[DFT (r2SCAN)] In5Ga6Sn [C2/m]: average Bader charge of In = 0.13 e, average Bader charge of Ga = -0.11 e, average Bader charge of Sn = -0.03 e
[DFT (r2SCAN)] IrCo5Ti6 [Immm]: Ti 3d orbital occupancy per atom = 2.9, occupied Ti 3d band centre relative to EF = -2.41 eV, Co 3d orbital occupancy per atom = 7.8, occupied Co 3d band centre relative to EF = -2.64 eV, Ir 5d orbital occupancy per atom = 7.9, occupied Ir 5d band centre relative to EF = -3.97 eV
[r²SCAN+rVV10 shifted to the HSE06 gap] C12H11ClN2O8 [C2/c]: refractive index at 589 nm normal to the bc plane = 1.51, nb(589 nm) = 1.81, refractive index along the c axis at 589 nm = 1.84
[DFT (r2SCAN)] AlNi2 [Pnma]: interband ε2 at 0.5 eV = 51, interband ε2 at 0.75 eV = 52, interband ε2 at 1 eV = 52, interband ε2 at 1.25 eV = 37, interband ε2 at 1.5 eV = 25, interband ε2 at 2 eV = 16
[r²SCAN+U+rVV10] fluckite (CaMn(HAsO4)2·2H2O): elastic modulus c44 = 21.7 GPa, elastic modulus c55 = 22.4 GPa, elastic modulus c66 = 12.2 GPa, elastic modulus c14 = 2.5 GPa, elastic modulus c15 = 0.4 GPa, elastic modulus c16 = -5.4 GPa
[DFT (r2SCAN)] RuCoSb6 [C2/m]: Co–Sb nearest-neighbor distance = 2.53 angstrom, Ru–Sb nearest-neighbor distance = 2.60 angstrom
[DFT (r2SCAN)] InSr4P [P4/mmm]: net magnetization = 0.0 Bohr magnetons per atom
[DFT (r2SCAN)] Ga7Au4Mg3 [C2/m]: 5d-projected local density of states at the Fermi level per eV per gold atom = 0.068, 4s-projected local density of states at the Fermi level per eV per gallium atom = 0.087, 4p-projected local density of states at the Fermi level per eV per gallium atom = 0.31
[DFT (r2SCAN)] Mn7C3 [Pnma]: average Bader charge of Mn = 0.67 e, average Bader charge of C = -1.56 e
[r²SCAN+rVV10 shifted to the HSE06 gap] TiSc3Rb3Se8 [R-3m]: refractive index at 589 nm (E ⊥ c) = 2.93, refractive index along the c axis at 589 nm = 2.66
[r²SCAN with spin–orbit coupling] C12H9Cl3INO [P-1]: spin-splitting energy ΔE (VB) = 0.00 meV, valence-band spin-splitting coefficient α = 0.00 eV Å, magnitude of the conduction-band spin splitting = 0.00 meV, conduction-band spin-splitting coefficient α = 0.00 eV Å
[r²SCAN+U] MnCr3P4O16 [Pm]: ∂Eg/∂p = 14.5 meV/GPa, computed band-gap deformation potential dE_g/d ln V = -1.19 eV, computed aV (lowest direct gap) = 0.51 eV, d ln M/d ln V = 0.07, bulk modulus B = 82.1 GPa
[r²SCAN shifted to the HSE06 gap] RhAgSe2 [R-3m]: refractive index extrapolated to infinite wavelength = 3.42, optical dielectric constant = 11.7, n at 589 nm = 4.45, static electronic birefringence = 0.020, optical anisotropy Δn (589 nm) = 0.031, optical absorption edge at 1 μm⁻¹ (direct transitions only) = 1.69 eV
[DFT (r2SCAN)] CuNi2CoSc4 [R-3m]: net magnetization = 0.0 Bohr magnetons per atom
[DFT (r2SCAN)] VAuGa [P4/nmm]: V 3d orbital occupancy per atom = 4.0, occupied V 3d band centre relative to EF = -1.40 eV, Au 5d orbital occupancy per atom = 9.6, occupied Au 5d band centre relative to EF = -4.90 eV, Ga 4s orbital occupancy per atom = 1.2, occupied Ga 4s band centre relative to EF = -7.19 eV
[DFT (r2SCAN)] GaSbO4 [P21/c]: Ga 4s orbital occupancy per atom = 0.5, Ga 4s-band center vs. VBM (occupied states) = -6.20 eV, Ga 4p orbital occupancy per atom = 0.7, Ga 4p-band center vs. VBM (occupied states) = -3.96 eV, Sb 5s orbital occupancy per atom = 0.7, Sb 5s-band center vs. VBM (occupied states) = -8.62 eV